DFT results

Measurements on ZrGeTe (tetragonal, P4/nmm) find a density of 7.51 g/cm³ (directly measured, not X-ray). When ZrGeTe (space group I4/mmm, No. 139) is calculated with r2SCAN+rVV10, the D_calc is 7.45 g/cm3, the E_compound − E_competing phases is 84 meV/atom, the atomization energy per atom is 5.02 eV/atom and the N(E_F) is 0.21 per eV per atom. As measured, ZrOS (phase not stated) has a density of 4.87 g/cm³. When PbFCl-type zirconium oxide sulfide is calculated with r2SCAN+D4, the D_calc is 5.63 g/cm3 and the E_compound − E_competing phases is 20 meV/atom. When Sr₃AlO₄F (space group I4/mcm, No. 140) is calculated with r2SCAN+rVV10, the D_calc is 4.93 g/cm3, the E_compound − E_competing phases is -43 meV/atom and the atomization energy per atom is 5.85 eV/atom. We ran r2SCAN meta-GGA on Mg4Cu3Sb4 (space group P-43m) and found that its D_calc is 5.60 g/cm3, its atomization energy per atom is 2.95 eV/atom and its N(E_F) is 0.197 per eV per atom. When LaOF (CaF2 type, Fm-3m) is measured, the density is 6 g/cm³ (X-ray density from lattice constants, X-ray diffraction). We ran r2SCAN meta-GGA on rhombohedral lanthanum oxide fluoride (space group R-3m, No. 166) and found that its D_calc is 6.04 g/cm3, its E_compound − E_competing phases is -58 meV/atom and its atomization energy per atom is 6.71 eV/atom. Experiment gives RbOH (P21/m) a density of 3.2 g/cm³ (298 K). We ran r2SCAN meta-GGA on rubidium hydroxide (space group Pnma, No. 62) and found that its D_calc is 3.28 g/cm3 and its atomization energy per atom is 3.36 eV/atom. When Cs₃Sc₂I₂Cl₇ (space group C2/c, No. 15) is calculated with r2SCAN+rVV10, the D_calc is 3.60 g/cm3, the E_compound − E_competing phases is 30 meV/atom and the atomization energy per atom is 3.93 eV/atom. When Rh2PtCu (space group R3m) is calculated with r2SCAN meta-GGA, the D_calc is 14.08 g/cm3, the E_compound − E_competing phases is 73 meV/atom, the atomization energy per atom is 5.13 eV/atom and the N(E_F) is 1.25 per eV per atom. When CaRuP (space group P4/nmm, No. 129) is calculated with r2SCAN+rVV10, the D_calc is 5.23 g/cm3, the E_compound − E_competing phases is 63 meV/atom, the atomization energy per atom is 5.07 eV/atom and the N(E_F) is 0.66 per eV per atom. Experimentally, AgCl (Fm-3m) has a density of 5.556 g/cm³ (cerargyrite) and a cohesive energy of 533.3 kJ/mol (enthalpy of atomisation at 298.15 K). When rock salt silver monochloride is calculated with r2SCAN+rVV10, the D_calc is 5.72 g/cm3, the E_compound − E_competing phases is -49 meV/atom and the atomization energy per atom is 2.91 eV/atom. We ran r2SCAN meta-GGA on Li₂SrNb₂O₇ (space group Cmc2₁, No. 36) and found that its D_calc is 4.70 g/cm3, its E_compound − E_competing phases is 6 meV/atom and its atomization energy per atom is 6.06 eV/atom. When BaAgBi (space group P4/nmm, No. 129) is calculated with r2SCAN meta-GGA, the D_calc is 7.57 g/cm3, the E_compound − E_competing phases is 73 meV/atom, the atomization energy per atom is 3.12 eV/atom and the N(E_F) is 0.06 per eV per atom. When NaBa₂CaH₇ (space group P1, No. 1) is calculated with r2SCAN meta-GGA, the D_calc is 3.10 g/cm3, the E_compound − E_competing phases is 86 meV/atom and the atomization energy per atom is 2.64 eV/atom. We ran r2SCAN+rVV10 on CsYZn2Se4 (space group C2/m) and found that its D_calc is 4.69 g/cm3, its E_compound − E_competing phases is 65 meV/atom and its atomization energy per atom is 3.80 eV/atom. We ran r2SCAN meta-GGA on KPmF₄ (space group P4/mmm, No. 123) and found that its D_calc is 4.47 g/cm3 and its E_compound − E_competing phases is 32 meV/atom. When LaErAl₄ (space group P-3m1, No. 164) is calculated with r2SCAN meta-GGA, the D_calc is 5.45 g/cm3, the E_compound − E_competing phases is 25 meV/atom and the N(E_F) is 0.54 per eV per atom.